Simulation summary

- AgIn2 (P-3m1): PET-OMat-S (machine-learned potential) E_form 0.0 eV/atom
- ordered Ba0.5Sr0.5RuO3 (Amm2): PBEsol E_form -1.8 eV/atom
- AlAsB3N3 (P3m1): r²SCAN+rVV10 (remark: doubtful: it includes the strain energy of another functional's geometry) E_form -0.8 eV/atom
- PtSe2TaTe2 (Pm): LDA (remark: doubtful: it includes the strain energy of another functional's geometry) E_form -0.4 eV/atom
- Gd3Cu3Sb4 (I-43d): PBE+U E_form -0.7 eV/atom
- defect chalcopyrite cadmium thioaluminate (I-4): SCAN E_form -1.2 eV/atom
- C2SiTi (R3m): PBE E_form -0.1 eV/atom
- InGaZnO4 (IGZO) (R3m): r²SCAN (remark: doubtful: it includes the strain energy of another functional's geometry) E_form -1.9 eV/atom
- GeHfO8PbSi (Imm2): WC (remark: doubtful: it includes the strain energy of another functional's geometry) E_form -2.1 eV/atom
- AgCu2Al (Cmmm): PBEsol+D3 (remark: doubtful: it includes the strain energy of another functional's geometry) E_form -0.1 eV/atom
- Na2Ca3Te4 (P-43m): LDA E_form -1.2 eV/atom
- CGe5Sn2 (P3m1): PET-OMat-S (machine-learned potential) E_form 0.5 eV/atom
- ordered Ta0.5Nb1.5AsBi (Cm): PBE E_form -0.1 eV/atom
- SrFeSO2 (P4/mmm): LDA E_form -1.7 eV/atom
- CCrNW (P3m1): LDA (remark: doubtful: it includes the strain energy of another functional's geometry) E_form -0.6 eV/atom
- Au2CdGeNi2 (P-6m2): PBE E_form 0.0 eV/atom
- Al3Ir2Rh (P4/mmm): r²SCAN E_form -1.1 eV/atom
- P2Se3 (diphosphorus triselenide) (P2_1/c): revPBE+D3(BJ) (remark: doubtful: it includes the strain energy of another functional's geometry) E_form 0.0 eV/atom
- CO6Si2 (C222): PBEsol (remark: doubtful: it includes the strain energy of another functional's geometry) E_form -2.2 eV/atom
- Ga4N3P (P-6m2): r²SCAN+D3(BJ) E_form 0.2 eV/atom
- DyTiFe11 (Imm2): PBE E_form -0.1 eV/atom
- Hg5MnSe2Te4 (Cm): MACE-MPA-0 (machine-learned potential) E_form -0.2 eV/atom
- N2NbV (Pmm2): MACE-MPA-0 (machine-learned potential) E_form -0.9 eV/atom
- ordered In0.5Al0.5N (I-42d): AM05 (remark: doubtful: it includes the strain energy of another functional's geometry) E_form -0.6 eV/atom